Relaxed structures from a DFT study of these cases:
- a regular As-As bond with added H and F near the interface of Al2O3 on As-terminated In0.5Ga0.5As(001)
- a regular As-As bond near the interface of Al2O3 on As-terminated In0.5Ga0.5As(001)

They can include metastable forms and reference structures, such as a clean host or a free molecule. Learned potentials proposed many of the starting structures, and made any amorphous part.

A periodic cell (Al58As56FGa24H5In24O81, charge -2), relaxed in r2SCAN:
249
Lattice="11.849 0 0 0 11.7451 0 -0.5169 -0.4714 31.2563" pbc="T T T"
As 3.941 4.675 0.032
As 1.016 0.611 0.277
As 8.198 7.61 0.309
As 8.803 1.673 0.419
As 10.652 4.7 0.411
H 5.229 5.383 0.395
As 0.637 6.392 0.505
As 3.603 9.364 0.611
As 9.741 9.511 0.688
In 6.36 2.54 1.176
In 5.903 8.635 1.542
In 11.684 2.55 1.558
Ga 2.844 11.484 1.633
Ga 2.634 5.618 1.823
Ga 9.068 5.781 1.919
In -0.027 8.498 1.915
Ga 8.861 11.536 1.886
As 4.4 1.323 2.872
As 7.464 4.177 3.031
As 4.251 7.077 3.121
As 1.461 3.972 3.224
As 7.374 10.05 3.248
As 1.541 10.052 3.294
As 10.271 1.208 3.385
As 10.235 7.168 3.532
Ga 3.017 2.645 4.537
Ga 8.783 2.723 4.62
In 5.809 5.553 4.564
Ga 2.92 8.529 4.646
In 5.737 11.59 4.579
In -0.023 5.5 4.751
Ga 8.733 8.614 4.781
In -0.047 11.45 4.823
As 1.626 1.229 6.133
As 7.39 1.242 6.1
As 4.256 4.116 6.126
As 1.538 7.078 6.148
As 7.345 7.066 6.127
As 4.23 10.06 6.119
As 10.112 4.141 6.186
As 10.121 10.036 6.247
In -0.07 2.656 7.555
In 5.826 2.671 7.619
Ga 2.873 5.596 7.568
Ga 8.745 5.65 7.594
In -0.105 8.512 7.624
In 5.795 8.577 7.59
Ga 2.886 11.488 7.62
Ga 8.745 11.546 7.6
As 4.226 1.211 9.119
As 10.136 1.241 9.059
As 1.479 4.164 9.056
As 7.387 4.193 9.091
As 4.19 7.088 9.054
As 10.095 7.091 9.106
As 1.481 10.03 9.083
As 7.384 10.063 9.073
Ga 2.833 2.699 10.512
Ga 8.782 2.729 10.503
In -0.172 5.578 10.531
In 5.755 5.645 10.549
Ga 2.813 8.519 10.522
Ga 8.731 8.601 10.537
In -0.138 11.502 10.524
In 5.827 11.51 10.593
As 1.42 1.292 11.981
As 7.416 1.323 12.015
As 4.165 4.153 12.03
As 1.394 7.071 11.994
As 7.339 7.13 12.016
As 4.216 9.966 11.979
As 10.099 10.069 12.013
As 10.109 4.118 12.063
Ga 2.824 11.498 13.281
Ga 2.688 5.546 13.443
Ga 8.682 5.619 13.424
Ga 8.8 -0.116 13.451
In 5.839 2.784 13.533
In -0.211 8.534 13.47
In -0.136 2.69 13.601
In 5.77 8.559 13.574
As 1.378 10.181 14.749
As 4.124 1.227 14.76
As 4.026 6.984 14.89
As 9.966 7.063 14.905
As 7.433 10.202 14.879
As 10.144 1.223 15.127
As 1.387 4.186 15.137
As 7.361 4.317 15.094
Ga 2.639 8.62 16.1
In 5.743 -0.078 16.285
Ga 2.768 2.477 16.415
Ga 8.779 8.712 16.356
Ga 8.78 2.81 16.492
In 11.419 5.595 16.524
In 5.557 5.655 16.595
In -0.074 11.433 16.613
As 4.618 9.528 17.379
As 0.668 7.832 17.49
As 6.526 7.963 17.544
H 8.413 0.243 17.823
As 2.115 0.528 17.784
As 7.345 1.317 17.847
As 4.541 3.482 17.772
As 10.644 9.419 17.939
As 10.015 4.217 18.248
F 8.826 6.731 18.3
H 4.263 9.721 18.842
H 1.142 7.669 18.921
Al 2.982 3.999 19.427
O 1.379 4.701 19.738
O 9.615 -0.241 19.772
Al 8.575 5.884 19.8
O 6.784 6.002 19.828
Al -0.144 3.705 19.861
O 0.015 1.932 20.037
Al 6.843 7.946 19.977
Al 1.582 1.043 20.086
O 6.851 9.75 20.179
O 4.583 0.415 20.307
Al 7.46 1.802 20.29
Al 10.395 1.061 20.539
O 3.775 5.242 20.529
O 9.138 2.351 20.553
O 2.727 2.511 20.554
O 8.581 7.62 20.622
Al 8.322 10.71 20.553
Al 4.474 2.044 20.722
O 6.081 2.856 20.703
Al 5.683 10.967 20.827
Al 5.413 5.852 20.886
Al 2.085 5.913 21.011
O 7.182 0.24 21.097
O 5.36 7.63 21.099
O 1.178 -0.118 21.312
O 2.585 7.597 21.393
O 8.713 5.072 21.517
O 11.129 3.916 21.567
O 0.347 6.462 21.555
Al 9.778 8.326 21.76
O -0.359 8.962 21.882
Al 9.297 3.443 21.979
O 9.074 9.957 21.955
Al 4.061 8.417 22.051
O 4.694 10.134 22.082
O 10.505 0.759 22.312
O 6.193 5.219 22.391
Al 1.033 7.91 22.388
Al 0.606 10.46 22.421
O 4.361 2.764 22.454
Al 6.131 3.424 22.452
O 1.948 4.849 22.48
O 7.753 2.643 22.635
Al 0.136 5.072 22.596
Al 2.7 3.318 22.81
Al 7.912 5.999 22.874
O 1.907 9.444 23.044
O 9.328 7.21 23.08
Al 11.38 1.934 23.324
O 1.216 2.519 23.304
Al 9.687 10.937 23.292
O 10.05 3.072 23.639
O 5.838 0.84 23.749
O 4.057 7.78 23.732
Al 4.739 11.068 23.651
O 11.371 10.772 23.877
O 8.436 0.147 24.076
O 3.497 0.613 24.15
Al 7.405 1.6 24.057
O 1.197 7.329 24.067
O 7.052 7.181 24.157
O 6.079 3.219 24.294
O 11.379 5.237 24.274
O 8.262 4.933 24.365
O 6.093 10.129 24.417
Al 4.609 2.03 24.494
O 3.211 3.405 24.621
Al 2.533 8.613 24.584
O 8.989 9.537 24.567
Al 8.741 7.806 24.656
Al 5.376 7.246 24.771
Al 9.908 4.352 24.879
O 3.708 10.043 24.872
O -0.064 1.483 24.996
Al 7.668 10.566 25.032
Al 6.666 4.646 25.148
Al 1.461 2.491 25.204
O 5.122 5.541 25.289
Al 0.786 6.088 25.3
Al -0.175 -0.191 25.433
Al 2.968 -0.206 25.697
Al 3.581 4.718 25.836
O 7.762 1.708 25.902
O 2.462 6.009 25.9
O 9.435 7.064 26.027
Al 5.27 9.922 26.034
O 1.314 10.848 25.968
O 0.912 3.841 26.168
O 2.402 1.418 26.263
O 4.892 2.12 26.313
O 5.303 8.156 26.288
O 2.16 8.533 26.324
O 9.796 3.508 26.421
O 10.259 0.133 26.482
Al 9.42 1.731 26.632
O 7.042 10.321 26.651
O 6.813 4.124 26.795
O 0.232 6.796 26.816
O 4.382 11.236 26.864
Al 6.483 2.375 26.977
Al 10.555 7.616 27.23
O 11.086 9.327 27.257
Al 1.078 9.653 27.368
O 3.336 3.965 27.464
Al 2.067 7.069 27.464
Al 3.384 2.152 27.554
Al 1.074 3.795 27.929
Al 5.176 7.695 28.025
Al 10.544 10.891 27.995
O 3.773 6.649 28.185
Al 9.642 3.785 28.313
Al 7.602 10.114 28.331
O 9.273 2.032 28.371
Al 6.712 4.93 28.371
O 6.555 6.665 28.407
O 0.382 11.218 28.372
O 8.309 8.566 28.483
Al 4.681 -0.398 28.645
O 1.724 2.214 28.581
O 11.308 4.198 28.635
O 1.578 5.477 28.624
O 6.782 2.163 28.692
O 1.711 8.532 28.666
O 4.671 9.253 28.709
O 8.973 11.202 28.689
O 8.428 5.002 28.765
O 10.315 6.85 28.831
O 4.333 1.439 28.869
Al 3.535 5.067 29.005
O 5.291 4.267 29.128
Al 8.402 6.933 29.119
O 2.907 11.097 29.139
O 6.46 11.293 29.055
Al 7.949 0.886 29.335
Al 1.483 0.53 29.363
Al -0.142 5.806 29.371
Al 3.04 9.338 29.564
Al 5.349 2.57 29.841
H 9.576 9.36 30.516

A periodic cell (Al58As56FGa24H5In24O81, charge -2), relaxed in r2SCAN:
249
Lattice="11.849 0 0 0 11.7451 0 -0.5169 -0.4714 31.2563" pbc="T T T"
As 0.917 0.733 0.224
As 7.954 2.113 0.156
As 4.169 4.754 0.203
As 8.13 7.767 0.262
As 10.683 4.888 0.41
H 5.27 5.792 0.358
As 0.708 6.549 0.475
As 3.474 9.372 0.639
As 9.626 9.73 0.614
In -0.014 2.791 1.543
In 5.812 8.758 1.545
In 5.766 2.984 1.629
Ga 2.671 11.502 1.59
Ga 8.546 0.057 1.69
Ga 2.658 5.765 1.886
Ga 9.038 5.979 1.869
In 11.731 8.655 1.861
As 4.15 1.351 2.977
As 10.106 1.428 3.082
As 7.419 4.45 3.095
As 4.221 7.232 3.18
As 7.291 10.225 3.179
As 1.458 4.155 3.276
As 1.425 10.175 3.299
As 10.181 7.338 3.503
In 5.7 -0.025 4.615
Ga 8.728 2.875 4.563
In 11.62 -0.07 4.652
Ga 2.899 2.77 4.651
In 5.763 5.761 4.683
Ga 2.85 8.689 4.669
Ga 8.696 8.807 4.749
In 11.769 5.691 4.762
As 1.471 1.345 6.101
As 7.364 1.412 6.067
As 4.217 4.245 6.148
As 10.071 4.274 6.138
As 7.341 7.276 6.141
As 4.179 10.205 6.122
As 1.502 7.233 6.157
As 10.083 10.231 6.19
Ga 2.816 -0.101 7.606
Ga 8.717 -0.035 7.592
In -0.115 2.832 7.584
In 5.816 2.826 7.647
Ga 2.853 5.754 7.592
Ga 8.732 5.802 7.59
In 11.72 8.713 7.613
In 5.778 8.756 7.626
As 10.119 1.383 9.043
As 1.465 4.326 9.049
As 4.201 7.229 9.045
As 4.192 1.355 9.087
As 7.385 4.352 9.083
As 10.1 7.252 9.072
As 1.473 10.186 9.079
As 7.386 10.233 9.07
In -0.131 -0.072 10.538
Ga 2.836 2.871 10.525
Ga 8.784 2.872 10.502
In -0.151 5.767 10.547
Ga 2.851 8.685 10.524
Ga 8.749 8.76 10.549
In 5.804 -0.087 10.598
In 5.769 5.804 10.584
As 7.437 1.442 11.982
As 1.439 1.454 11.975
As 4.193 4.299 12.041
As 10.135 4.264 12.017
As 1.476 7.224 11.97
As 7.363 7.298 12.014
As 4.244 10.104 11.995
As 10.153 10.204 12.01
Ga 2.852 -0.082 13.298
Ga 8.724 5.763 13.397
Ga 8.823 0.008 13.457
In 5.866 2.874 13.527
Ga 2.797 5.769 13.504
In -0.07 8.713 13.465
In -0.114 2.863 13.604
In 5.824 8.715 13.65
As 4.189 1.328 14.772
As 10.111 7.184 14.802
As 1.461 10.35 14.792
As 7.487 10.357 14.906
As 7.367 4.456 15.011
As 4.048 7.259 14.988
As 10.147 1.413 15.11
As 1.439 4.358 15.103
Ga 8.974 8.859 16.211
In 5.643 -0.126 16.397
Ga 2.833 2.665 16.369
Ga 2.889 9.077 16.366
Ga 8.722 2.979 16.471
In -0.27 5.849 16.522
In 5.595 5.811 16.544
In -0.053 -0.126 16.582
As 7.276 7.601 17.541
As 0.82 8.06 17.491
As 2.141 0.736 17.719
As 4.602 3.622 17.723
As 4.817 9.603 17.701
H 8.451 0.384 17.753
As 7.34 1.421 17.784
H 8.382 6.522 17.817
As 10.72 9.553 17.89
As 10.056 4.496 18.248
H 1.138 7.798 18.949
Al 3.034 3.876 19.455
O 1.41 4.568 19.767
O 9.517 11.394 19.804
O -0.048 1.881 19.904
Al -0.163 3.668 19.86
Al 8.596 5.742 19.903
O 6.824 5.869 19.857
Al 1.551 1.014 20.043
Al 6.862 7.864 19.956
Al 7.433 1.755 20.242
O 6.735 9.651 20.152
O 4.479 0.281 20.289
F 3.558 9.198 20.272
Al 4.949 10.368 20.259
Al 10.304 1.036 20.392
O 9.113 2.383 20.462
O 8.695 7.493 20.482
O 3.795 5.072 20.62
Al 8.104 10.7 20.582
O 2.755 2.426 20.682
O 6.035 2.775 20.75
Al 4.502 1.838 20.862
Al 5.426 5.729 20.907
Al 2.076 5.714 21.08
O 5.402 7.485 21.109
O 1.073 -0.187 21.207
O 7.29 0.33 21.194
O 8.777 4.938 21.535
O 2.52 7.334 21.509
O 11.176 3.717 21.616
O 0.278 6.278 21.623
Al 9.721 8.25 21.759
O 11.455 8.818 21.841
Al 3.973 8.372 21.893
O 9 9.868 21.941
Al 9.329 3.299 22.005
O 4.733 10.024 22.095
O 10.434 0.853 22.209
Al 0.616 10.322 22.292
O 6.236 5.098 22.412
Al 0.986 7.754 22.385
Al 6.157 3.295 22.514
O 1.923 4.663 22.541
O 4.396 2.581 22.558
O 7.797 2.567 22.686
Al 0.135 4.901 22.662
Al 2.692 3.117 22.759
Al 7.919 5.797 22.849
O 1.892 9.341 22.965
Al 9.739 11.091 22.953
O 9.116 7.143 23.058
Al 11.389 1.9 23.304
O 1.249 2.291 23.313
Al 4.853 10.963 23.559
O 10.093 3.033 23.696
O 4.009 7.705 23.685
O 11.324 10.738 23.691
O 5.919 0.751 23.814
Al 7.541 1.368 23.963
O 8.527 -0.107 24.065
O 3.559 0.49 24.127
O 1.129 7.321 24.117
O 8.308 4.805 24.315
O 11.433 5.144 24.343
O 6.045 3.231 24.351
O 6.143 9.97 24.396
Al 4.637 1.934 24.451
O 6.953 6.782 24.456
Al 2.544 8.56 24.518
O 3.153 3.236 24.635
Al 5.223 7.152 24.808
Al 8.685 7.472 24.78
O 3.741 9.939 24.847
Al 9.913 4.344 24.939
O 8.964 9.141 24.902
O -0.13 1.37 24.992
Al 6.614 4.806 25.036
Al 7.747 10.305 25.009
Al 1.483 2.309 25.219
Al -0.214 -0.344 25.305
O 4.943 5.46 25.3
Al 0.744 6.11 25.335
Al 2.989 -0.345 25.638
O 7.935 1.682 25.731
Al 3.496 4.556 25.81
O 1.28 10.688 25.857
O 2.377 5.847 25.96
O 9.58 6.629 26.01
Al 5.288 9.839 25.986
O 2.417 1.227 26.296
O 4.921 1.968 26.271
O 0.936 3.578 26.269
O 5.252 8.08 26.331
O 2.198 8.399 26.296
O 10.287 -0.023 26.454
Al 9.557 1.646 26.537
O 9.848 3.447 26.454
Al 6.569 2.407 26.613
O 7.035 10.268 26.635
O 6.818 4.177 26.681
O 4.361 11.08 26.889
O 0.26 6.676 26.96
Al 10.517 7.476 27.253
O 11.105 9.173 27.252
Al 1.093 9.505 27.296
Al 3.489 1.978 27.519
O 3.442 3.801 27.462
Al 2.118 6.957 27.465
Al 10.596 10.762 27.944
Al 1.084 3.592 27.994
Al 5.168 7.595 28.05
O 3.8 6.494 28.245
O 9.383 1.885 28.329
O 6.898 2.007 28.292
Al 9.667 3.675 28.272
Al 6.736 4.842 28.301
O 8.415 8.412 28.321
Al 7.667 9.975 28.254
O 0.44 11.063 28.352
O 6.562 6.575 28.45
O 1.83 2.069 28.634
O 1.757 8.424 28.644
Al 4.738 11.19 28.642
O 11.325 4.059 28.697
O 1.661 5.231 28.725
O 9.031 11.069 28.699
O 8.433 4.872 28.772
O 4.685 9.129 28.807
O 4.447 1.303 28.896
O 10.309 6.717 28.87
Al 3.586 4.853 28.958
O 6.535 11.146 29.035
Al 7.989 0.791 29.108
Al 8.419 6.823 29.105
O 5.41 4.067 29.164
O 2.957 11.015 29.197
Al 1.52 0.404 29.325
Al -0.101 5.695 29.328
Al 5.703 2.327 29.59
Al 3.032 9.255 29.573
H 9.531 9.429 30.436

A periodic cell (Al58As56FGa24H5In24O81, charge -1, net moment 1 μB), relaxed in r2SCAN:
249
Lattice="11.849 0 0 0 11.7451 0 -0.5169 -0.4714 31.2563" pbc="T T T"
As 4.045 4.742 0.133
As 0.972 0.68 0.255
As 8.163 7.659 0.286
As 8.425 1.837 0.394
As 10.638 4.722 0.41
H 5.248 5.632 0.394
As 0.637 6.417 0.507
As 3.544 9.348 0.621
As 9.691 9.578 0.663
In 5.959 2.724 1.314
In 11.791 2.661 1.602
In 5.857 8.675 1.552
Ga 2.739 11.457 1.622
Ga 8.731 11.61 1.809
Ga 2.63 5.692 1.876
Ga 9.022 5.824 1.887
In 11.755 8.522 1.91
As 4.25 1.306 2.921
As 7.386 4.254 3.024
As 4.228 7.138 3.165
As 7.333 10.1 3.227
As 10.203 1.271 3.251
As 1.463 4.058 3.277
As 1.466 10.069 3.299
As 10.172 7.196 3.52
Ga 2.944 2.671 4.606
Ga 8.725 2.754 4.565
In 5.769 5.606 4.611
In 5.705 11.62 4.59
Ga 2.867 8.577 4.668
In 11.765 5.561 4.774
Ga 8.691 8.661 4.775
In 11.707 11.515 4.758
As 1.534 1.249 6.129
As 7.359 1.288 6.081
As 4.218 4.146 6.145
As 7.31 7.123 6.137
As 4.184 10.103 6.121
As 10.053 4.157 6.156
As 1.496 7.119 6.159
As 10.08 10.087 6.225
In 5.799 2.704 7.629
In 11.719 2.697 7.565
Ga 2.83 5.63 7.582
Ga 8.704 5.677 7.587
In 5.75 8.62 7.605
In 11.702 8.566 7.623
Ga 2.828 11.522 7.62
Ga 8.704 11.583 7.595
As 4.187 1.237 9.104
As 10.094 1.267 9.059
As 1.435 4.195 9.054
As 7.357 4.224 9.092
As 4.155 7.117 9.055
As 10.062 7.12 9.087
As 1.444 10.062 9.087
As 7.35 10.101 9.07
Ga 2.799 2.726 10.508
Ga 8.749 2.755 10.509
In 11.641 5.615 10.534
Ga 2.779 8.546 10.527
Ga 8.698 8.626 10.532
In -0.174 11.534 10.531
In 5.723 5.674 10.554
In 5.788 11.54 10.595
As 1.396 1.316 11.978
As 7.385 1.346 12.014
As 4.139 4.172 12.024
As 1.367 7.097 11.995
As 7.315 7.153 12.013
As 4.19 9.985 11.977
As 10.071 10.086 12.008
As 10.085 4.141 12.059
Ga 2.8 11.518 13.281
Ga 8.772 -0.099 13.449
Ga 2.666 5.566 13.441
Ga 8.659 5.64 13.423
In 5.814 2.806 13.537
In 11.613 8.558 13.477
In -0.156 2.715 13.6
In 5.748 8.579 13.577
As 4.107 1.24 14.758
As 1.362 10.199 14.752
As 4.01 6.996 14.888
As 9.948 7.076 14.905
As 7.413 10.216 14.879
As 10.132 1.234 15.117
As 1.374 4.204 15.135
As 7.346 4.331 15.093
Ga 2.627 8.633 16.1
In 5.724 -0.066 16.29
Ga 2.757 2.493 16.413
Ga 8.76 8.721 16.356
Ga 8.771 2.82 16.487
In 11.409 5.611 16.525
In 5.542 5.663 16.597
In -0.087 11.449 16.619
As 4.61 9.534 17.383
As 0.657 7.845 17.487
As 6.517 7.964 17.544
H 8.417 0.24 17.802
As 2.113 0.541 17.781
As 7.349 1.315 17.841
As 4.543 3.476 17.767
As 10.629 9.428 17.936
As 10.027 4.211 18.247
F 8.816 6.721 18.286
H 4.253 9.725 18.846
H 1.13 7.679 18.917
Al 2.999 3.985 19.437
O 1.396 4.685 19.746
O 9.624 -0.249 19.768
Al 8.588 5.866 19.787
O 6.796 5.986 19.824
Al -0.129 3.694 19.862
O 0.032 1.92 20.045
Al 6.858 7.928 19.975
Al 1.598 1.032 20.093
O 6.868 9.731 20.178
O 4.592 0.397 20.302
Al 7.48 1.787 20.282
Al 10.411 1.047 20.536
O 9.158 2.338 20.549
O 3.794 5.22 20.543
Al 8.337 10.693 20.549
O 2.744 2.505 20.598
O 8.599 7.598 20.618
Al 4.498 2.023 20.729
O 6.099 2.841 20.702
Al 5.697 10.949 20.818
Al 5.432 5.834 20.891
Al 2.105 5.891 21.025
O 7.195 0.225 21.09
O 5.38 7.61 21.106
O 1.203 -0.137 21.312
O 2.604 7.574 21.403
O 8.729 5.05 21.507
O 11.147 3.9 21.572
O 0.368 6.44 21.575
Al 9.801 8.303 21.752
O -0.335 8.941 21.886
O 9.097 9.934 21.946
Al 9.321 3.428 21.975
Al 4.081 8.397 22.053
O 4.713 10.115 22.078
O 10.522 0.738 22.31
Al 6.159 3.405 22.45
O 6.217 5.2 22.396
Al 1.053 7.888 22.4
Al 0.637 10.437 22.417
O 4.394 2.725 22.471
O 1.968 4.816 22.488
O 7.778 2.621 22.628
Al 0.16 5.044 22.608
Al 2.713 3.27 22.776
Al 7.94 5.979 22.862
O 1.933 9.422 23.05
O 9.354 7.184 23.073
Al 11.398 1.907 23.33
O 1.235 2.477 23.308
Al 9.722 10.915 23.275
O 10.073 3.052 23.643
Al 4.767 11.042 23.645
O 5.87 0.809 23.749
O 4.081 7.763 23.737
O 11.402 10.756 23.872
Al 7.443 1.566 24.037
O 8.464 0.109 24.064
O 3.522 0.584 24.147
O 1.22 7.314 24.087
O 7.082 7.149 24.175
O 6.107 3.2 24.295
O 11.416 5.209 24.293
O 8.293 4.914 24.355
O 6.12 10.09 24.409
Al 4.633 2.006 24.467
O 3.226 3.37 24.616
Al 2.562 8.594 24.587
O 9.026 9.501 24.565
Al 8.78 7.771 24.656
Al 5.401 7.232 24.774
Al 9.932 4.336 24.879
O 3.739 10.02 24.875
O -0.052 1.464 25.012
Al 7.7 10.526 25.012
Al 6.687 4.647 25.121
Al 1.496 2.46 25.205
O 5.136 5.526 25.277
Al 0.813 6.073 25.316
Al -0.146 -0.218 25.43
Al 2.996 -0.234 25.695
Al 3.607 4.684 25.82
O 7.824 1.699 25.87
O 2.486 5.973 25.923
O 9.492 7.022 26.018
Al 5.301 9.9 26.027
O 1.341 10.814 25.966
O 0.954 3.795 26.195
O 2.43 1.383 26.275
O 4.925 2.067 26.293
O 5.324 8.136 26.302
O 2.199 8.5 26.332
O 9.83 3.495 26.426
O 10.292 0.096 26.491
Al 9.476 1.71 26.615
O 7.08 10.305 26.639
O 6.826 4.119 26.773
Al 6.525 2.363 26.901
O 0.273 6.755 26.86
O 4.404 11.196 26.877
Al 10.584 7.587 27.241
O 11.121 9.295 27.268
Al 1.112 9.617 27.364
Al 3.444 2.113 27.544
O 3.426 3.928 27.458
Al 2.111 7.038 27.473
Al 1.093 3.745 27.948
Al 5.2 7.673 28.037
Al 10.586 10.863 28.002
O 3.809 6.608 28.221
Al 9.67 3.761 28.301
Al 7.647 10.086 28.312
O 9.325 1.997 28.366
Al 6.74 4.907 28.354
O 6.581 6.64 28.409
O 8.354 8.536 28.449
O 0.426 11.185 28.38
O 6.84 2.13 28.608
O 1.787 2.191 28.599
Al 4.719 11.301 28.649
O 11.334 4.166 28.651
O 1.637 5.402 28.663
O 1.745 8.5 28.671
O 4.694 9.223 28.742
O 9.018 11.172 28.72
O 8.452 4.972 28.762
O 10.337 6.817 28.84
O 4.392 1.408 28.882
Al 3.579 4.999 28.99
O 6.503 11.26 29.04
Al 8.426 6.91 29.109
O 5.352 4.217 29.167
O 2.945 11.082 29.167
Al 7.991 0.865 29.291
Al 1.52 0.509 29.36
Al -0.109 5.779 29.363
Al 3.057 9.318 29.576
Al 5.485 2.498 29.786
H 9.561 9.373 30.49
